Relaxed structures from a DFT study of these cases:
- an O vacancy with added 2 H near the interface of amorphous HfO2 on amorphous InGaZnO4
- an O vacancy near the interface of amorphous HfO2 on amorphous InGaZnO4

They can include metastable forms and reference structures, such as a clean host or a free molecule. Learned potentials proposed many of the starting structures, and made any amorphous part.

A periodic cell (Ga20H2Hf40In20O159Zn20, charge +2), relaxed in r2SCAN:
261
Lattice="11 0 0 0 11 0 0 0 26.3517" pbc="T T T"
O 7.769 1.062 0.057
O 6.022 8.368 0.115
In 1.707 9.291 0.136
O 5.175 0.016 0.419
H 9.954 4.891 0.507
O 4.257 5.7 0.519
O 3.4 8.275 0.706
In 9.392 2.256 0.81
Ga 1.276 4.465 0.824
O 9.79 5.776 0.888
Zn 5.306 1.948 0.955
O 0.128 7.907 1.017
O 7.6 9.768 1.526
Zn 7.011 7.624 1.641
O 7.067 5.474 1.79
In 4.802 9.564 1.815
O 0.775 10.203 1.832
In 9.686 9.582 1.857
In 1.91 0.946 1.974
Zn 7.294 0.575 2.086
Ga 0.641 6.485 2.102
O 3.794 1.904 2.238
O 1.257 3.056 2.196
O 6.675 2.412 2.336
In 3.683 6.614 2.281
O 8.756 7.568 2.494
O 9.314 0.818 2.588
O 9.226 3.642 2.632
Ga 8.788 5.579 2.579
O 5.385 7.779 2.829
Zn 6.1 4.154 2.868
O 3.143 10.28 2.948
Zn 3.067 3.489 2.966
O 1.899 7.517 3.024
O 4.371 4.795 3.444
O 5.856 10.809 3.406
Ga 1.541 9.313 3.495
O 10.551 5.874 3.554
Zn 4.211 0.76 3.824
In 0.068 3.817 3.774
Zn 8.111 2.462 3.854
O 10.506 9.322 3.914
O 1.222 0.911 4.115
O 7.89 5.949 4.463
In 10.238 0.429 4.564
In 9.282 7.675 4.572
O 2.058 3.928 4.785
In 5.888 7.363 4.797
Ga 6.895 10.427 4.848
O 3.737 6.885 4.879
O 6.687 3.355 4.972
O 7.437 8.723 5.054
O 8.195 0.756 5.198
O 10.16 2.72 5.228
H 2.259 3.041 5.151
O 3.675 1.763 5.393
O 2.014 9.361 5.351
In 3.845 4.941 5.584
Ga 7.366 4.828 5.841
In 1.986 0.525 6.078
Zn 5.387 2.193 6.081
Ga 3.045 8.035 6.113
O 5.793 5.758 6.233
O 5.955 0.149 6.276
O 9.993 7.509 6.506
O 10.961 10.73 6.472
O 4.83 8.493 6.645
Zn 0.441 8.787 6.823
Ga 10.639 3.077 6.982
Ga 7.755 1.023 7.087
O 0.129 4.78 7.447
O 8.385 4.888 7.372
O 1.91 7.425 7.392
Ga 4.909 10.163 7.446
O 3.396 4.527 7.535
O 1.018 1.924 7.577
Ga 9.801 6.095 7.624
O 3.13 10.622 7.642
O 6.484 2.3 7.663
O 9.206 2.176 7.783
Zn 5.606 7.009 7.759
O 8.463 10.592 8.004
Zn 1.806 5.602 8.098
In 10.402 0.381 8.434
O 7.247 7.281 8.696
O 0.606 9.519 8.814
In 7.805 3.486 8.938
O 5.776 10.444 8.998
Zn 2.023 2.253 9.159
O 4.541 6.447 9.241
Ga 4.238 4.531 9.285
O 10.279 6.685 9.345
In 7.579 9.218 9.261
Ga 2.391 9.973 9.254
Zn 5.503 1.396 9.449
O 3.941 2.672 9.521
O 6.113 4.482 10.012
O 3.676 8.902 9.984
O 2.429 5.384 10.078
Ga 10.907 8.346 10.093
O 2.155 0.459 10.25
O 7.182 1.958 10.266
O 10.107 0.916 10.393
Ga 3.172 7.139 10.533
O 9.043 3.974 10.579
In 6.348 6.61 10.572
O 9.282 9.051 10.599
Ga 9.644 5.699 10.794
O 1.363 2.746 10.936
O 1.422 7.913 11.064
O 6.491 8.79 11.072
Ga 4.916 9.834 11.132
O 5.05 0.661 11.295
In 8.33 0.658 11.367
Zn 0.658 0.6 11.559
In 3.387 1.837 11.572
Ga 1.713 4.404 11.63
O 8.194 6.443 11.622
Zn 6.756 3.331 11.713
O 0.022 5.217 11.901
O 4.548 6.741 11.861
O 3.508 3.923 12.114
In 9.865 3.232 12.454
In 8.598 8.45 12.559
O 0.276 9.936 12.553
O 4.224 9.399 12.796
O 7.926 2.168 12.882
Ga 4.462 5.232 12.886
Ga 1.066 8.319 12.966
O 8.076 10.502 13.022
O 6.188 4.534 13.138
O 10.77 1.544 13.177
O 2.626 0.995 13.308
O 10.399 7.472 13.348
O 2.019 6.682 13.445
Zn 5.526 8.264 13.517
O 1.176 3.9 13.578
Zn 7.761 5.791 13.716
O 7.221 7.625 13.836
O 9.387 4.604 13.978
Zn 10.269 10.713 13.951
Hf 0.23 5.712 14.126
Zn 3.265 10.313 14.158
Hf 1.421 2.107 14.46
Hf 7.416 0.967 14.625
O 4.255 5.513 14.711
O 1.842 8.846 14.738
O 5.647 2.255 15.053
Hf 2.985 7.125 15.271
O 4.703 8.21 15.332
Hf 5.668 4.232 15.39
O 8.963 10.884 15.391
O 0.654 0.31 15.515
O 8.422 2.36 15.719
O 7.339 5.203 15.674
O 6.081 10.828 15.716
O 2.869 2.613 15.83
O 1.643 5.643 15.834
O 0.085 2.795 15.922
O 10.194 6.014 15.904
O 3.335 10.727 16.058
Hf 9.178 4.27 16.195
Hf 4.505 1.263 16.503
Hf 9.991 1.161 16.579
Hf 1.288 9.728 16.706
Hf 5.83 9.045 16.777
O 7.503 8.044 16.923
O 2.386 7.848 17.138
O 10.787 8.259 17.133
O 5.367 4.281 17.325
Hf 0.582 6.41 17.44
Hf 1.745 3.354 17.461
O 10.864 4.337 17.653
O 10.452 10.604 17.834
O 5.073 7.404 17.914
O 5.822 1.468 18.026
O 8.294 4.62 17.967
Hf 6.726 6.105 18.14
Hf 9.02 8.758 18.131
O 3.441 2.275 18.248
O 9.309 1.991 18.307
O 2.223 10.257 18.348
O 5.072 9.918 18.521
O 0.999 1.981 18.646
O 2.089 5.134 18.562
O 7.929 10.4 18.557
Hf 3.526 8.49 18.994
Hf 5.181 3.215 19.128
O 8.09 7.188 19.196
Hf 9.802 3.796 19.308
O 10.567 6.116 19.324
Hf 9.634 0.435 19.641
Hf 6.274 0.251 19.727
Hf 2.518 0.844 19.657
O 5.815 5.281 19.696
O 1.643 7.763 19.681
O 9.954 8.905 19.988
O 6.805 2.506 20.144
O 4.516 1.269 20.365
Hf 1.357 5.758 20.369
O 0.475 0.176 20.623
O 8.615 4.799 20.557
O 2.954 9.911 20.608
O 4.236 7.586 20.659
O 9.665 2.211 20.777
O 4.112 3.828 20.767
O 0.392 4.039 20.773
O 8.064 0.187 20.912
Hf 9.233 6.728 20.897
Hf 0.789 9.118 21.012
O 2.224 1.995 21.37
O 5.94 9.922 21.431
Hf 4.629 5.698 21.555
Hf 7.486 3.551 21.704
O 0.133 7.042 21.755
Hf 0.35 2.24 21.884
O 7.865 7.849 21.865
O 2.514 5.925 21.995
Hf 4.143 9.211 22.231
Hf 4.079 2.314 22.286
O 6.465 5.211 22.282
Hf 7.843 9.813 22.386
O 2.053 8.68 22.6
O 10.002 9.608 22.591
O 3.978 0.196 22.822
O 6.115 2.417 22.846
O 8.921 5.68 22.881
O 5.05 7.382 23.118
O 4.125 4.272 23.197
O 8.645 2.95 23.258
Hf 1.496 6.964 23.437
O 0.6 0.869 23.499
Hf 7.144 6.763 23.514
O 0.342 3.416 23.598
O 8.446 0.188 23.994
O 7.189 8.803 24.11
O 3.192 2.093 24.247
Hf 9.678 4.461 24.289
Hf 10.34 10.514 24.34
O 6.048 0.322 24.526
Hf 7.239 2.007 24.548
O 3.871 9.254 24.547
O 0.007 6.102 24.618
O 2.897 6.339 24.723
Hf 4.053 0.244 24.836
O 0.528 8.723 24.833
O 5.803 5.792 24.943
Hf 1.192 2.152 25.065
Hf 4.116 4.336 25.155
O 8.329 6.422 25.226
Hf 4.501 7.42 25.349
O 5.58 2.985 25.683
O 8.297 3.615 25.66
Hf 9.999 7.411 25.762
Hf 7.166 10.051 25.773
O 10.697 1.009 25.933
O 9.24 9.361 25.895
O 2.318 0.4 26.139
O 2.439 3.593 26.081
O 10.855 3.629 26.183
Zn 7.053 5.044 26.256

A periodic cell (Ga20H2Hf40In20O159Zn20, charge +4), relaxed in HSE06:
261
Lattice="11 0 0 0 11 0 0 0 26.3517" pbc="T T T"
O 6.03 8.442 0.042
In 1.718 9.385 0.061
O 2.628 1.222 0.151
H 3.047 2.096 0.159
O 5.333 0.046 0.452
Ga 0.933 4.2 0.559
O 0.208 5.795 0.92
O 3.42 8.239 0.892
Zn 5.481 1.949 0.965
In 8.932 2.545 0.991
O 3.766 5.249 0.952
O 0.153 8.313 1.072
Zn 7.162 7.729 1.517
O 7.791 9.723 1.526
O 8.977 7.082 1.611
In 9.905 9.935 1.659
In 4.885 9.603 1.809
O 6.999 5.308 1.874
O 1.069 10.396 2.01
Zn 7.414 0.496 2.187
O 7.001 2.435 2.163
O 1.447 3.403 2.217
Zn 3.428 3.868 2.218
In 2.072 1.195 2.294
O 4.025 2.068 2.342
Ga 0.346 6.988 2.337
In 3.755 6.699 2.446
O 9.426 0.898 2.566
O 9.361 3.821 2.693
Ga 8.672 5.581 2.69
O 5.567 7.818 2.764
Zn 6.167 3.993 3.07
O 1.899 7.569 3.085
O 3.406 10.42 3.055
Ga 1.87 9.401 3.438
O 6.032 10.874 3.442
O 4.465 4.751 3.619
O 10.415 6.115 3.67
In 0.223 4.012 3.807
O 10.288 9.302 3.758
Zn 4.457 0.918 3.901
Zn 8.453 2.555 4.13
O 1.203 1.171 4.221
O 7.891 6.104 4.446
In 10.336 0.301 4.55
In 9.325 7.746 4.739
O 3.829 6.98 4.778
In 5.934 7.403 4.779
Ga 7.019 10.471 4.91
O 6.862 3.413 4.952
O 7.486 8.745 5.033
O 1.725 4.697 5.078
O 8.35 0.766 5.246
O 10.154 2.959 5.208
O 2.075 9.467 5.284
O 3.793 1.836 5.446
In 3.792 4.954 5.56
Ga 7.397 4.928 5.865
H 1.22 4.988 5.861
Ga 3.105 8.12 6.028
In 2.07 0.714 6.108
Zn 5.44 2.265 6.188
O 5.819 5.816 6.213
O 6.063 0.192 6.304
O 0.068 10.758 6.467
O 10.035 7.596 6.627
O 4.87 8.548 6.608
Zn 0.541 8.835 6.89
Ga 10.662 3.146 6.981
Ga 7.827 1.054 7.139
O 1.985 7.461 7.287
O 0.207 4.865 7.404
O 8.448 4.939 7.368
Ga 4.956 10.206 7.435
O 3.463 4.612 7.537
O 1.038 1.996 7.573
O 3.172 10.657 7.613
O 6.588 2.369 7.663
Ga 9.851 6.141 7.689
O 9.27 2.221 7.796
Zn 5.601 7.048 7.757
O 8.532 10.614 8.019
Zn 1.896 5.697 8.163
In 10.462 0.411 8.428
O 7.252 7.332 8.682
O 0.66 9.539 8.84
In 7.851 3.526 8.968
O 5.825 10.486 8.98
Zn 2.053 2.31 9.166
Ga 2.447 10.024 9.243
Ga 4.291 4.567 9.289
O 4.57 6.484 9.264
In 7.612 9.247 9.265
O 10.325 6.699 9.398
Zn 5.533 1.418 9.496
O 3.982 2.715 9.512
O 6.156 4.519 10.012
O 3.698 8.938 9.994
O 2.465 5.429 10.101
Ga 10.942 8.387 10.134
O 2.177 0.508 10.219
O 7.226 1.977 10.262
O 10.151 0.903 10.376
O 9.071 3.997 10.602
In 6.371 6.652 10.559
Ga 3.21 7.179 10.576
O 9.297 9.05 10.6
Ga 9.655 5.726 10.836
O 1.391 2.785 10.93
O 1.453 7.92 11.087
O 6.506 8.816 11.054
Ga 4.941 9.858 11.149
O 5.04 0.686 11.302
In 8.393 0.703 11.366
Zn 0.694 0.587 11.56
In 3.389 1.869 11.568
Ga 1.722 4.43 11.64
O 8.188 6.462 11.621
Zn 6.793 3.355 11.723
O 0.031 5.227 11.924
O 4.582 6.75 11.881
O 3.505 3.936 12.132
In 9.881 3.251 12.483
In 8.59 8.459 12.547
O 0.284 9.915 12.536
O 4.245 9.408 12.793
O 7.941 2.175 12.878
Ga 4.479 5.234 12.886
Ga 1.05 8.293 12.974
O 8.089 10.515 12.982
O 10.752 1.535 13.149
O 6.192 4.531 13.167
O 2.588 0.984 13.256
O 10.383 7.463 13.351
O 2.005 6.65 13.454
Zn 5.519 8.255 13.527
O 1.136 3.878 13.578
Zn 7.75 5.818 13.757
O 7.232 7.651 13.836
Zn 10.249 10.704 13.912
O 9.363 4.606 13.988
Hf 0.211 5.698 14.135
Zn 3.227 10.301 14.114
Hf 1.398 2.08 14.437
Hf 7.399 0.942 14.599
O 4.244 5.477 14.714
O 1.825 8.805 14.734
O 5.624 2.22 15.037
Hf 2.97 7.073 15.267
O 4.681 8.167 15.333
Hf 5.655 4.194 15.374
O 8.936 10.865 15.36
O 0.626 0.278 15.486
O 8.405 2.337 15.689
O 7.306 5.188 15.71
O 6.06 10.789 15.7
O 2.842 2.58 15.808
O 1.618 5.604 15.838
O 0.068 2.768 15.901
O 10.173 5.973 15.918
O 3.299 10.707 16.012
Hf 9.15 4.238 16.192
Hf 9.97 1.13 16.543
Hf 4.469 1.218 16.461
Hf 1.248 9.675 16.656
Hf 5.813 9.005 16.758
O 7.457 7.953 16.918
O 2.362 7.791 17.129
O 10.77 8.205 17.119
O 5.343 4.251 17.321
Hf 1.697 3.304 17.432
Hf 0.558 6.355 17.443
O 10.817 4.279 17.658
O 10.395 10.54 17.785
O 5.037 7.339 17.909
O 5.785 1.422 18.005
O 8.251 4.569 17.976
Hf 6.688 6.046 18.105
Hf 8.987 8.685 18.091
O 3.399 2.22 18.216
O 9.264 1.949 18.259
O 2.213 10.166 18.29
O 5.029 9.854 18.492
O 7.881 10.32 18.518
O 0.96 1.877 18.557
O 2.037 5.074 18.569
Hf 3.476 8.414 18.933
Hf 5.137 3.136 19.073
O 8.03 7.124 19.178
Hf 9.721 3.758 19.3
O 10.507 6.053 19.323
Hf 9.607 0.391 19.568
Hf 2.441 0.771 19.577
Hf 6.254 0.195 19.669
O 5.808 5.162 19.733
O 1.613 7.678 19.669
O 9.906 8.751 19.95
O 6.735 2.471 20.152
O 4.452 1.181 20.34
Hf 1.284 5.701 20.373
O 0.431 0.054 20.525
O 8.562 4.763 20.602
O 2.881 9.846 20.551
O 9.65 2.135 20.692
O 4.042 3.74 20.727
O 0.331 3.986 20.744
O 4.227 7.516 20.665
O 8.053 0.122 20.856
Hf 9.172 6.725 20.862
Hf 0.735 9.033 20.994
O 2.143 1.881 21.315
O 5.935 9.873 21.343
Hf 4.506 5.576 21.446
Hf 7.255 3.651 21.666
Hf 0.262 2.21 21.831
O 0.095 6.936 21.768
O 7.734 7.779 21.852
O 2.481 5.875 21.99
Hf 4.112 9.22 22.064
Hf 3.975 2.198 22.213
Hf 7.816 9.755 22.307
O 6.252 5.316 22.407
O 10.012 9.398 22.456
O 2.028 8.615 22.613
O 6 2.374 22.828
O 4.069 0.082 22.884
O 8.784 5.699 22.893
O 8.473 2.975 23.143
O 4 4.163 23.198
O 0.293 0.818 23.375
O 4.979 7.825 23.397
Hf 1.402 6.898 23.466
O 0.164 3.321 23.573
Hf 7.138 6.807 23.589
O 8.505 0.107 23.925
O 2.928 1.865 24.059
O 7.381 8.761 24.11
Hf 9.543 4.433 24.217
Hf 10.345 10.218 24.222
Hf 7.221 1.931 24.431
O 6.116 0.191 24.457
O 10.95 5.878 24.639
O 2.923 6.39 24.792
O 0.494 8.368 24.814
Hf 4.174 0.415 24.885
Hf 1.091 1.906 24.933
Hf 3.984 4.459 25.105
O 3.414 9.576 25.099
O 5.597 5.889 25.173
O 8.364 6.31 25.302
Hf 4.396 7.685 25.336
O 5.252 2.743 25.553
O 8.103 3.622 25.596
O 2.189 3.68 25.728
Hf 7.308 10.039 25.742
O 0.52 0.05 25.751
O 9.295 9.266 25.846
Hf 10.091 7.222 25.969
O 10.699 2.958 26.244
O 7.913 1.021 26.291
Zn 7.019 5.146 26.316

A periodic cell (Ga20H2Hf40In20O159Zn20, charge +4), relaxed in HSE06:
261
Lattice="11 0 0 0 11 0 0 0 26.3517" pbc="T T T"
O 6.059 8.419 0.048
In 1.746 9.353 0.05
O 2.693 1.21 0.123
H 3.09 2.095 0.126
O 5.373 0.032 0.444
Ga 0.961 4.19 0.529
O 3.822 5.229 0.932
O 0.251 5.778 0.934
O 3.443 8.228 0.897
Zn 5.538 1.932 0.97
In 8.966 2.541 1.002
O 0.196 8.296 1.09
Zn 7.2 7.679 1.516
O 7.8 9.695 1.533
O 9.016 7.046 1.583
In 9.919 9.898 1.671
In 4.947 9.578 1.796
O 7.097 5.27 1.889
O 1.078 10.393 2.047
O 1.522 3.307 2.117
Zn 7.453 0.477 2.197
In 2.144 1.154 2.242
O 7.051 2.424 2.203
Zn 3.47 3.855 2.204
O 4.087 2.061 2.348
In 3.772 6.678 2.429
Ga 0.355 6.957 2.363
O 9.46 0.875 2.558
O 9.464 3.774 2.723
Ga 8.775 5.551 2.732
O 5.593 7.784 2.75
O 3.439 10.428 3.004
Zn 6.193 4.011 3.073
O 1.921 7.542 3.099
Ga 1.933 9.37 3.399
O 6.054 10.849 3.439
O 4.487 4.776 3.608
O 10.394 6.194 3.715
In 0.357 3.53 3.827
O 10.253 9.312 3.774
Zn 4.494 0.904 3.902
Zn 8.412 2.562 4.139
O 1.124 1.386 4.185
In 10.318 0.279 4.544
O 7.87 6.077 4.459
O 1.729 4.767 4.819
O 3.828 7.014 4.779
In 5.943 7.377 4.767
In 9.313 7.738 4.761
Ga 7.017 10.456 4.927
O 6.82 3.403 4.972
H 1.25 5.59 4.969
O 7.473 8.73 5.059
O 8.338 0.761 5.25
O 2.13 9.552 5.232
O 10.062 2.972 5.29
O 3.762 1.825 5.423
In 3.768 4.992 5.54
Ga 7.372 4.918 5.878
Ga 3.11 8.179 6.018
In 2.051 0.731 6.101
Zn 5.409 2.273 6.187
O 5.792 5.814 6.218
O 6.037 0.204 6.292
O 0.086 10.754 6.447
O 4.863 8.568 6.62
O 9.989 7.605 6.667
Zn 0.498 8.826 6.926
Ga 10.612 3.192 7.037
Ga 7.805 1.064 7.146
O 1.945 7.465 7.205
O 8.392 4.942 7.398
Ga 4.941 10.224 7.441
O 3.418 4.605 7.498
O 1.003 2.009 7.564
O 0.115 4.867 7.563
O 3.151 10.664 7.612
O 6.55 2.363 7.675
Ga 9.777 6.162 7.746
Zn 5.6 7.063 7.748
O 9.233 2.223 7.835
O 8.525 10.61 8
Zn 1.839 5.677 8.08
In 10.444 0.427 8.424
O 7.248 7.338 8.684
O 0.634 9.55 8.848
In 7.814 3.532 8.985
O 5.821 10.502 8.976
Zn 2.021 2.326 9.159
O 4.546 6.496 9.237
Ga 2.425 10.04 9.244
Ga 4.249 4.585 9.271
In 7.596 9.258 9.268
O 10.254 6.752 9.444
Zn 5.511 1.436 9.496
O 3.95 2.732 9.495
O 6.12 4.53 10.009
O 3.675 8.946 9.982
O 2.443 5.435 10.065
O 2.149 0.524 10.211
Ga 10.908 8.42 10.167
O 7.2 1.981 10.279
O 10.136 0.918 10.376
O 9.012 4.015 10.644
In 6.346 6.656 10.552
Ga 3.185 7.18 10.552
O 9.264 9.104 10.624
O 1.364 2.799 10.925
Ga 9.622 5.741 10.866
O 6.476 8.817 11.049
O 1.435 7.928 11.084
Ga 4.915 9.861 11.145
O 5 0.688 11.285
In 8.382 0.704 11.371
Zn 0.676 0.597 11.56
In 3.364 1.886 11.559
Ga 1.705 4.45 11.614
O 8.153 6.483 11.643
Zn 6.806 3.372 11.732
O 0.017 5.234 11.924
O 4.556 6.75 11.863
O 3.477 3.95 12.126
In 9.879 3.252 12.493
O 0.272 9.913 12.525
In 8.565 8.473 12.564
O 4.223 9.409 12.791
O 7.942 2.178 12.887
Ga 4.464 5.239 12.878
Ga 1.043 8.293 12.973
O 8.044 10.523 12.985
O 10.748 1.531 13.155
O 6.179 4.54 13.167
O 2.577 0.991 13.251
O 10.37 7.47 13.349
O 1.995 6.652 13.449
Zn 5.508 8.271 13.525
O 1.112 3.88 13.58
Zn 7.736 5.831 13.766
O 7.215 7.667 13.863
Zn 10.266 10.701 13.923
O 9.351 4.614 13.992
Hf 0.203 5.702 14.136
Zn 3.215 10.311 14.113
Hf 1.397 2.089 14.439
Hf 7.398 0.938 14.597
O 4.237 5.479 14.709
O 1.818 8.808 14.732
O 5.625 2.219 15.035
Hf 2.966 7.076 15.261
O 4.676 8.169 15.334
Hf 5.647 4.194 15.37
O 8.94 10.857 15.352
O 0.629 0.274 15.485
O 8.409 2.33 15.693
O 7.3 5.186 15.719
O 6.061 10.785 15.703
O 2.845 2.581 15.809
O 1.617 5.607 15.831
O 0.068 2.758 15.909
O 10.172 5.97 15.924
O 3.297 10.711 16.011
Hf 9.152 4.232 16.191
Hf 9.97 1.121 16.541
Hf 4.479 1.212 16.463
Hf 1.255 9.674 16.66
Hf 5.823 8.995 16.753
O 7.469 7.947 16.923
O 2.369 7.788 17.127
O 10.779 8.198 17.122
O 5.344 4.237 17.317
Hf 1.708 3.294 17.439
Hf 0.567 6.348 17.443
O 10.829 4.274 17.656
O 10.411 10.534 17.785
O 5.048 7.33 17.903
O 5.802 1.411 18.006
O 8.261 4.559 17.977
Hf 6.703 6.04 18.098
Hf 9.001 8.675 18.098
O 3.414 2.207 18.216
O 9.278 1.94 18.262
O 2.227 10.157 18.294
O 5.046 9.844 18.49
O 7.902 10.315 18.524
O 0.975 1.874 18.575
O 2.052 5.066 18.564
Hf 3.49 8.403 18.93
Hf 5.157 3.126 19.071
O 8.048 7.112 19.18
Hf 9.739 3.748 19.299
O 10.526 6.042 19.326
Hf 9.625 0.383 19.572
Hf 2.462 0.76 19.579
Hf 6.275 0.183 19.671
O 5.818 5.156 19.722
O 1.632 7.667 19.672
O 9.927 8.739 19.954
O 6.754 2.459 20.155
O 4.474 1.167 20.34
Hf 1.307 5.688 20.373
O 0.448 0.046 20.532
O 8.579 4.751 20.6
O 2.9 9.834 20.553
O 9.662 2.129 20.696
O 4.061 3.728 20.723
O 0.353 3.972 20.737
O 4.247 7.504 20.662
O 8.076 0.109 20.866
Hf 9.195 6.71 20.863
Hf 0.755 9.021 20.999
O 2.169 1.867 21.318
O 5.961 9.855 21.342
Hf 4.537 5.562 21.441
Hf 7.294 3.625 21.674
Hf 0.285 2.194 21.822
O 0.119 6.92 21.771
O 7.764 7.766 21.858
O 2.507 5.859 21.988
Hf 4.136 9.202 22.06
Hf 4.005 2.186 22.208
Hf 7.838 9.742 22.317
O 6.288 5.297 22.397
O 10.039 9.384 22.465
O 2.052 8.598 22.616
O 6.031 2.356 22.833
O 4.1 0.064 22.879
O 8.819 5.673 22.896
O 8.506 2.951 23.155
O 4.04 4.153 23.193
O 0.316 0.804 23.373
O 5.01 7.808 23.392
Hf 1.431 6.877 23.467
O 0.202 3.308 23.559
Hf 7.176 6.783 23.591
O 8.539 0.089 23.943
O 2.964 1.851 24.046
O 7.416 8.739 24.122
Hf 9.58 4.409 24.226
Hf 10.378 10.203 24.229
Hf 7.249 1.916 24.442
O 6.152 0.169 24.452
O 10.989 5.852 24.654
O 2.959 6.377 24.79
O 0.523 8.347 24.82
Hf 4.21 0.397 24.878
Hf 1.129 1.895 24.917
Hf 4.025 4.445 25.101
O 3.452 9.557 25.097
O 5.643 5.875 25.169
O 8.403 6.292 25.299
Hf 4.432 7.669 25.327
O 5.291 2.724 25.556
O 8.13 3.605 25.603
O 0.578 0.033 25.747
O 2.222 3.672 25.7
Hf 7.34 10.022 25.748
O 9.333 9.259 25.865
Hf 10.124 7.198 25.985
O 10.716 2.958 26.209
O 7.933 1.011 26.309
Zn 7.066 5.139 26.328
